Calculated properties

* Ba$_{5}$Ga$_{2}$Ge [I4/mcm]: r²SCAN magnetic moment 0.2 μB/atom
* CaPb$_{3}$Br$_{8}$ [R-3m]: r2SCAN+rVV10 shifted to the HSE06 gap refractive index at 589 nm (across c) 2.22, refractive index at 589 nm (along c) 2.15
* Rb$_{2}$NaTlCl$_{6}$ [P2$_{1}$/c]: r2SCAN+rVV10 distance to the next valence band 0.00 eV
* Ca2CuAuP2 [P-6m2]: r²SCAN plasma frequency 1.05 eV, rms Fermi velocity 2.87 ×10⁵ m/s, resistivity times mean free path 164 ×10⁻¹⁶ Ω m², lowest plasma frequency 0.58 eV, highest plasma frequency 1.22 eV, resistivity times mean free path along best axis 138 ×10⁻¹⁶ Ω m²
* Zr$_{2}$Rh$_{2}$Ga$_{3}$ [C2/m]: r²SCAN width of hyperbolic range 0.00 eV, mean interband ε2 from 800 to 2500 nm 28
* CaMgIn [Pnma]: r²SCAN reflectance (450 nm) 59 %, reflectance (550 nm) 63 %, reflectance (633 nm) 65 %, reflectance (650 nm) 64 %
* TlIn2IO8 [Cmmm]: r²SCAN mean Bader charge (Tl) 1.69 e, mean Bader charge (In) 2.06 e, mean Bader charge (I) 3.68 e, mean Bader charge (O) -1.19 e
* MgPdGa [P-6m2]: r²SCAN electrons per atom (filled shells, Pd 4d) 9.4, band centre from the Fermi level (filled shells, Pd 4d) -3.54 eV, electrons per atom (filled shells, Ga 4s) 1.4, band centre from the Fermi level (filled shells, Ga 4s) -6.60 eV, electrons per atom (filled shells, Ga 4p) 2.7, band centre from the Fermi level (filled shells, Ga 4p) -3.35 eV
* MnGaNbO$_{6}$ [P4$_{2}$nm]: r2SCAN+U Neel temperature 17 K, mean field temperature 23 K, Curie Weiss temperature 5.4 K, magnon bandwidth 5.8 meV, fastest magnon speed 1.1 km/s
* VPt2Ag [P4/mmm]: r²SCAN shear modulus 72.6 GPa, Young's modulus 192 GPa, Poisson ratio 0.32, density 14.9 g/cm³, hydrostatic bulk modulus 178 GPa, universal anisotropy index 0.58
* RbKPu$_{2}$Cl$_{8}$ [P2/m]: r2SCAN+rVV10 magnetic moment 0.0 μB/atom
* CaPb$_{2}$I$_{6}$ [R-3m]: r2SCAN+rVV10 gap slope with pressure -111 meV/GPa, computed gap slope with log volume 1.54 eV, computed least direct gap slope with log volume 1.54 eV, hydrostatic bulk modulus 13.9 GPa
* RaAsH [R3m]: r2SCAN with spin–orbit coupling r2SCAN gap with the coupling 1.03 eV
* Cm$_{2}$CF$_{2}$ [P-3m1]: r²SCAN distance to the next valence band of its spin 0.02 eV
* HfNb$_{2}$Si$_{2}$ [P4/mbm]: r²SCAN states at the Fermi level per eV per atom of its element (Hf 5d) 0.28, states at the Fermi level per eV per atom of its element (Nb 4d) 0.31, states at the Fermi level per eV per atom of its element (Si 3p) 0.044
* RbNiAsF6 [P3]: r2SCAN+U computed band gap 4.4 eV
* KLiTiO$_{3}$ [Cmcm]: r²SCAN mean Bader charge (K) 0.83 e, mean Bader charge (Li) 0.91 e, mean Bader charge (Ti) 2.21 e, mean Bader charge (O) -1.32 e
* Sr2Ni3Al9 [C2/c]: r²SCAN mean Bader basin volume (Sr) 16.9 Å³, mean Bader basin volume (Ni) 24.5 Å³, mean Bader basin volume (Al) 14.1 Å³
* CaLa$_{2}$ZrO$_{6}$ [R3]: r²SCAN energy above hull 23 meV/atom, cohesive energy 6.90 eV/atom, density 5.59 g/cm³
* C$_{18}$H$_{10}$Cr$_{2}$O$_{6}$ [P2$_{1}$/c]: r2SCAN+rVV10 electrons per atom (filled shells, O 2p) 4.5, band centre from the valence band top (filled shells, O 2p) -6.05 eV
* YZr$_{4}$S$_{8}$ [R-3m]: r²SCAN unscreened plasma energy of free electrons 3.37 eV, least unscreened plasma energy over polarisations 1.90 eV, lowest plasmon 1.55 eV, width of clear window above plasmon 0.72 eV, sunlight absorbed by an opaque piece 63 %, daylight through a 10 nm film 71 %
* MgCo$_{6}$As$_{4}$ [P-6m2]: r²SCAN electrons per atom (filled shells, Co 3d) 8.0, band centre from the Fermi level (filled shells, Co 3d) -1.95 eV, electrons per atom (filled shells, As 4s) 1.6, band centre from the Fermi level (filled shells, As 4s) -12.44 eV, electrons per atom (filled shells, As 4p) 3.9, band centre from the Fermi level (filled shells, As 4p) -4.95 eV
* Fe3Nb(PO4)6 [R3]: r2SCAN+U electrons per atom (filled shells, Fe 3d) 5.6, band centre from the Fermi level (filled shells, Fe 3d) -5.66 eV, electrons per atom (filled shells, Nb 4d) 2.5, band centre from the Fermi level (filled shells, Nb 4d) -4.64 eV, electrons per atom (filled shells, P 3p) 1.0, band centre from the Fermi level (filled shells, P 3p) -4.99 eV
* tetragonal RbK2AsO4 [I-42m]: r²SCAN volume 19 Å³/atom
* C$_{18}$H$_{12}$ClCu$_{2}$N$_{4}$O$_{2}$ [Ama2]: r2SCAN+rVV10 hole mass (along a) 6.7 m_e, hole mass (along c) 18 m_e, hole mass (along b) 24 m_e
* Ba$_{2}$MnHfO$_{6}$ [Fm-3m]: r2SCAN+U largest spin moment within a sphere 2.64 μB
* Sr$_{2}$AlVO$_{6}$ [Fm-3m]: HSE computed band gap 2.6 eV
* UWB$_{4}$ [Cmmm]: r²SCAN resistivity times mean free path along worst axis 35.5 ×10⁻¹⁶ Ω m²
* V$_{13}$Cr$_{3}$ [Amm2]: r²SCAN volume 13 Å³/atom
* K$_{2}$MgRh$_{2}$O$_{6}$ [R-3]: r²SCAN Curie temperature 197 K, mean field temperature 424 K, Curie Weiss temperature 424 K, magnon bandwidth 424 meV
* RbNaPtF$_{6}$ [P312]: r²SCAN electron mass (in the ab plane) 19 m_e, electron mass (along c) 14 m_e
* La$_{6}$Au$_{3}$N$_{2}$ [I4/mmm]: r²SCAN interband ε2 (0.5 eV) 64, interband ε2 (0.75 eV) 43, interband ε2 (1 eV) 30, interband ε2 (1.25 eV) 19, interband ε2 (1.5 eV) 12, interband ε2 (2 eV) 8.6